Calculated properties

- Sr2Mg(BO3)2 (C2/m): ensemble Monte Carlo (on r2SCAN's valleys corrected by HSE06) fall of the electrons' velocity between the field of its maximum and twice that field 12 %, maximum drift velocity of electrons 1.56 10⁷ cm/s, field at which electrons reach 90% of their maximum velocity 760 kV/cm, electron mobility along the field by Monte Carlo 56 cm²/(V s), mean energy of electrons at 300 kV/cm 0.064 eV, mean velocity of electrons over their first 50 nm at 300 kV/cm 0.924 10⁷ cm/s
- inverse spinel Mg2SnO4 (No. 74): ensemble Monte Carlo (on r2SCAN's valleys corrected by HSE06) fall of the electrons' velocity between the field of its maximum and twice that field 26 %, maximum drift velocity of electrons 2.47 10⁷ cm/s, field at which electrons reach 90% of their maximum velocity 440 kV/cm, electron mobility along the field by Monte Carlo 280 cm²/(V s), field at the electrons' peak velocity 600 kV/cm, mean energy of electrons at 300 kV/cm 0.100 eV
- BiSiTe3 (No. 162): ensemble Monte Carlo (on r2SCAN's valleys corrected by HSE06) fall of the electrons' velocity between the field of its maximum and twice that field 21 %, maximum drift velocity of electrons 0.978 10⁷ cm/s, field at which electrons reach 90% of their maximum velocity 9.6 kV/cm, electron mobility along the field by Monte Carlo 1200 cm²/(V s), field at the electrons' peak velocity 15 kV/cm
- Ag2CdSiS4 (I-42m): ensemble Monte Carlo (on r2SCAN's valleys corrected by HSE06) fall of the electrons' velocity between the field of its maximum and twice that field 27 %, maximum drift velocity of electrons 1.76 10⁷ cm/s, field at which electrons reach 90% of their maximum velocity 53 kV/cm, electron mobility along the field by Monte Carlo 370 cm²/(V s), field at the electrons' peak velocity 69 kV/cm, mean energy of electrons at 100 kV/cm 0.636 eV